Calculated properties

CdSb2 in Pna21, no. 33 by PBE+D3(BJ) (remark: doubtful: it includes the strain energy of another functional's geometry) → ΔEf 0.1 eV atom⁻¹
NbMo3S8 in Pmm2 by r2SCAN+D3(BJ) → ΔEf -1.1 eV atom⁻¹
Al4Cu2NiPt in Pmmm, no. 47 by MACE-MPA-0 (machine-learned potential) (remark: doubtful: it relaxed to a cell whose proportions differ from the given one's by over 8%) → ΔEf -0.5 eV atom⁻¹
Ta3C2 in P63/mmc by vdW-DF-cx (remark: doubtful: it includes the strain energy of another functional's geometry) → ΔEf -0.4 eV atom⁻¹
Cd3ZnSe2Te2 in P3m1, no. 156 by SevenNet-0 (machine-learned potential) → ΔEf -0.5 eV atom⁻¹
VTaK2O6 in P4mm, no. 99 by DFT (LDA) (remark: doubtful: it includes the strain energy of another functional's geometry) → ΔEf -2.8 eV atom⁻¹
Cd5ZnTe6 in P31m, no. 157 by DFT-r2SCAN → ΔEf -0.6 eV atom⁻¹
FeSi-type chromium monosilicide by DFT-PBE → ΔEf -0.3 eV atom⁻¹; vs experiment: formation enthalpy = -15 kcal/mol (298 K)
half-Heusler BiPtLu by LAK → ΔEf -1.0 eV atom⁻¹
SnSi3C2Ge2 in P3m1, no. 156 by PET-OMat-S (machine-learned potential) (remark: doubtful: it includes the strain energy of another functional's geometry) → ΔEf 0.3 eV atom⁻¹
SiSn in P-3m1, no. 164 by PET-MAD-S 1.6 (machine-learned potential) → ΔEf 0.2 eV atom⁻¹
Mo2NbTi in C2/m, no. 12 by PET-OMat-S (machine-learned potential) → ΔEf -0.1 eV atom⁻¹